Computed values

r2SCAN meta-GGA predicts that the (001) surface of Li2CaNb4O8 (P2/m) has a surface energy γ of 1.10 J/m2.